Calculated properties

compound	symmetry	theory	gravimetric heat capacity at constant volume (298 K) [J/g·K]
ordered BaTe0.5S0.5	R-3m	r²SCAN+rVV10	0.224